Calculated properties

- TaC/Ga0.67Sc0.33N/TaC stack in short circuit ((0001)-oriented wurtzite film, C-terminated (111) electrodes), 8 cation planes thick, ordered alloy with zigzag chains of the rarer cation, rock-salt TaC strained to fit the film, abrupt single-domain model, at the interface that the polarization points away from: r2SCAN+rVV10 (remark: not checked against measurements) interlayer spacing between the last cation layer of the film and the first electrode layer 1.88 Å, vertical buckling in the electrode's terminating layer at the interface 0.04 Å, Bader charge per unit area of the electrode half nearer the interface 2.02 e/nm², mean Bader charge on the outermost nitrogen atoms of the film -1.47 e, maximum protrusion of film nitrogen beyond the film's outermost cations 0.49 Å
- Ga2O3 with an amorphous structure, O atom (neighbours Ga at 1.86 Å (which has 4 O), Ga at 1.90 Å (5 O), Ga at 2.02 Å (6 O)), defect-free, quenched sample 8: DFT (r2SCAN) (remark: not checked against measurements; a learned potential made the glass) O 1s binding energy shift in the initial-state approximation, relative to the O mean in the pristine film 0.05 eV
- MgO, substitutional vanadium on the Mg site, net spin 1 μB at charge +2 and 2 μB at charge +1: HISS mass-weighted atomic displacement between the relaxed +2 and +1 charge states 1.22 amu^½ Å, ΔR_max between charge states +2 and +1 0.15 Å
- 4H-SiC [P63mc], F_i-Si_C complex, on the hexagonal site of C, net spin 0 μB at charge +1 and 1 μB at charge 0, in a metastable form at charge +1: DFT (r2SCAN) (remark: one charge is never the lowest (negative U); such values missed their lab check) lattice relaxation energy in charge state +1, starting from the relaxed structure of charge state 0 1.26 eV
- Si, Cl_i-Se_Si complex, net spin 0 μB at charge +1 and 1 μB at charge 0: DD-r2SCAN + one-dimensional multiphonon theory with HSE06 coupling (remark: it has rearranged away from the named sites; from an extrapolated curve; other routes probably dominate; such values missed their lab check badly, and real capture can be far faster) electron capture cross-section σn at 300 K via direct multiphonon emission, defect charge q = +1 before capture 1.7e-14 cm²
- Sn(NMe2)4 adsorbed on fluorinated bixbyite Y2O3(111), with 3.1 bridging F per nm², coverage 0.52 per nm², intact: r2SCAN+rVV10 net Bader charge of the adsorbate -0.09 e, adsorption-induced vacuum level shift -0.16 eV
- N2 on fluorinated rutile SnO2(110) (4.7 terminal F and 4.7 bridging F per nm²), coverage 0.78 per nm², intact: RPBE-D3//r2SCAN+rVV10 (remark: not checked against measurements; depends on the slab's thickness) adsorption energy E_ads (negative = exothermic) -0.12 eV
- amorphous indium gallium zinc oxide with an atomic ratio of In:Ga:Zn = 2:1:1, O atom (neighbours Zn at 1.93 Å (which has 4 O), In at 2.14 Å (5 O), In at 2.16 Å (6 O), In at 2.47 Å (5 O); 2.23 Å from the defect) at an O vacancy holding one H (charge -1; as H on metal; the missing O was bonded to 3 In and 1 Zn; nearest metals In at 1.8 Å, In at 2.1 Å, Zn at 2.2 Å, In at 2.3 Å and Ga at 3.2 Å): LAK on r2SCAN geometries (remark: such values missed their lab check; a learned potential made the glass; it may ionize in a larger cell; metals trap two of the electrons, and in HSE06 such forms are almost never as stable as charge +1) ¹⁷O quadrupole coupling constant (C_Q) -3.29 MHz, asymmetry parameter η of the electric field gradient tensor 0.77
- InAlP2 in the P-4m2 structure with 6.25% substitution of Al by Be (6.8×10²⁰ cm⁻³), ordered alloy, periodic array of neutral dopants, at the undoped r2SCAN lattice, no spin-orbit coupling: HSE06 on r2SCAN geometries (remark: this method missed its lab check) hole optical mass 0.629 m_e, ħω_p 1.22 eV
- ordered Hf0.5Zr0.5O2 [Pc], W_Hf defect, polar orthorhombic phase, Hf and Zr in alternate (001) planes, charge -2, spin 1, about C1 symmetry: hybrid DFT (HSE06) (remark: this charge is never the stable one) total hafnium spin population 0.04 electrons, total oxygen spin population 0.40 electrons, total tungsten spin population 1.62 electrons, total zirconium spin population -0.05 electrons
- rutile GeO2 (P42/mnm) with Sb on 4.17% of the Ge sites (1.5×10²¹ cm⁻³), periodic array of neutral dopants, at the undoped r2SCAN lattice, no spin-orbit coupling: TASK on r2SCAN geometries (remark: the same calculation in HSE06 missed its lab check) increase in the optical gap ΔEg,opt (undoped host, rigid bands, equal electron density) 1.458 eV, optical mass for the same number of electrons added to the frozen bands of the undoped host 0.500 m_e, unscreened plasma energy of the undoped host in the rigid-band approximation at the same electron concentration 2.03 eV
- Hf0.5Zr0.5O2 (orthorhombic) between TiN(111) contacts, Ti atom (bonded to 2 O at 2.01 to 2.12 Å, 3 N at 2.07 to 2.16 Å and 1 Al at 2.88 Å; bonded to the added Al; in the electrode's outer plane that the polarization points towards) at Al on Zr's site (2.8 Å into the orthorhombic Hf0.5Zr0.5O2 from the electrode's outer plane that the polarization points towards) in a stack: PBEsol ΔSCF on r2SCAN geometries (remark: atoms' shifts narrowly missed their lab check; one small model of the interface; the stack's own moments are left out) Ti 2p3/2 BE (vs. EF, calibrated to one measured line) 455.40 eV, Ti 2p core-level shift (CLS) referenced to the mean binding energy within the electrode in the absence of the defect -0.17 eV, Ti 2p ΔBE (initial-state part, ref. mean BE inside the electrode without the defect) -0.14 eV, screening term of ΔBE(Ti 2p) vs. avg. BE inside the electrode without the defect -0.03 eV
- gas-phase dissociative electron attachment e⁻ + MgCpPh → MgCp⁻ + Ph: ωB97M-V//ωB97X-D3(BJ) (remark: not checked against measurements) minimum energy thermochemically required for the reaction at 0 K 2.22 eV
- gas-phase dissociative electron attachment e⁻ + W(O)Et4 → WEt4 + O⁻: B2GP-PLYP-D3(BJ)//ωB97X-D3(BJ) (remark: not checked against measurements) minimum energy thermochemically required for the reaction at 0 K 5.35 eV
- one adsorbed rhodium atom at a step with a triangular microfacet (B type) on the (0001) surface of hafnium: transition-state theory on RPBE with PBEsol's prefactor (remark: the same calculation in r2SCAN+rVV10 missed its lab check on barriers; the program warned about an electronic state; only a scale, as the barrier is under 3 kT) single-path hop rate of a step-attached adatom along the step foot at 250 °C 1.4e+11 s⁻¹, single-path hop rate of a step-attached adatom along the step foot at 400 °C 2.5e+11 s⁻¹
- NH2-, OH- and NH-terminated amorphous Si2N2O (1.7, 3.4 and 3.4 per nm², respectively), C atom (bonded to 3 H and Al; one of 2 alike) of intact adsorbed AlMe2Cl, coverage 0.85 per nm²: r2SCAN ΔSCF on r2SCAN+rVV10 geometries (remark: its lab check passed, but had no case like this; one small patch, and a learned potential made the glass; the surface is metastable, as it has a lower form) C 1s core-level binding energy (CLBE, from the surface's pre-adsorption vacuum level, aligned to one measured peak) 287.94 eV
- extra Ge atom in OSG (SiCOH) with a methyl group on every Si, charge +2, Fermi level at mid-gap, mean over cells' lowest sites: HSE06 on r2SCAN geometries (remark: not checked against measurements; the glass is a bond-switching model) solution energy referenced to the isolated Ge atom 0.82 eV
- the reaction Al(dmap)(CH3)* → Al(CH3)* + dmap* on Al/Cu-terminated η2-CuAl(001) (axes b < c < a), dmap: 1-dimethylamino-2-propoxide: harmonic transition-state theory on optB88-vdW//rev-vdW-DF2 (remark: the same calculation in rev-vdW-DF2 missed its lab check on barriers; DFT didn't follow the whole path) log10 of the forward rate constant in s⁻¹ at 200 °C 4.4, log10 of the forward rate constant in s⁻¹ at 300 °C 6.0, log10 of the forward rate constant in s⁻¹ at 400 °C 7.1, log10 of the site-normalized backward rate constant in s⁻¹ at unit coverages, 300 °C 7.8
- gaseous ZnCl(OH), name: chloro(hydroxo)zinc: r2SCAN-D4//ωB97X-D3(BJ) (remark: not checked against measurements; this method's vertical and adiabatic electronic energies are in an impossible order, so at least one is poor) VIE 10.66 eV, adiabatic ionization energy 10.78 eV
- amorphous Ga-Zn oxide (Ga:Zn = 1:1), O atom (bonded to 4 Zn; 3.20 Å from the defect) at an O vacancy with one H 4.0 Å away (charge -1; as H on metal; the missing O was bonded to 2 Ga and 2 Zn; the metals nearest to the vacant site are Ga at 1.3 Å, Zn at 1.8 Å, Zn at 2.1 Å, Zn at 3.2 Å and Zn at 3.4 Å): HSE06 on r2SCAN geometries (remark: such values missed their lab check; a learned potential made the glass; metals trap two of the electrons) ¹⁷O quadrupole coupling constant (C_Q) 0.90 MHz
- bare Pd(111), Si atom (in SiH; bonded to H, and to 3 Pd of the surface) of reacted SiH4 (split into SiH (on Pd) and 3 × H (on Pd)), coverage 0.95 per nm²: r2SCAN+rVV10 (remark: other products may be lower) bonded Si–H distance 1.49 Å, minimum Si–Pd bond distance to the substrate 2.22 Å, d_max(Si–Pd) to the surface 2.28 Å, height along the surface normal, measured from the adsorbate-free slab's topmost heavy atom 1.6 Å
- amorphous gallium zinc oxide with an atomic Ga:Zn ratio of 2:1, Zn atom (bonded to 4 O at 1.89 to 2.41 Å), defect-free, quenched sample 7: HSE06 on r2SCAN geometries (remark: such values missed their lab check; a learned potential made the glass) C_Q (e²qQ/h) of ⁶⁷Zn 35.4 MHz
- the aqueous cleavage of the Si-F bond of Si(SiH3)3-F (a cluster model of silicon after a halogen's etch) by acid hydrolysis with H3O⁺, 6 further explicit waters, etchant at 1 mol/L, direct path with no adduct: LC-ωPBE-D3(BJ)/SMD//B3LYP-D4 (remark: this method missed its lab check; probably too high, as the hydronium must stay beside the bond) free energy of the pre-reaction complex with respect to the isolated reactants at 25 °C 34.7 kJ mol⁻¹, Gibbs energy at 25 °C of the activated complex (formation of Si–O, rupture of Si–F, 2 hydrogen transfers) taking the separated reactants as zero 54.3 kJ mol⁻¹, Gibbs free energy of the product complex relative to the separated reactants at 25 °C 40.7 kJ mol⁻¹
- pristine (10-10) face of AlN, ordered monolayer of the sulfonic acid C12H26O3S (R-SO3H → RSO3* + H*, R = dodecyl, H* on a surface anion), 3.24 molecules per nm², 1 per cell: optB88-vdW on rev-vdW-DF2 geometries (remark: this kind of calculation missed its lab check; such changes were mostly too negative) WF shift vs. uncoated substrate (flat-band vacuum-level step) -0.69 eV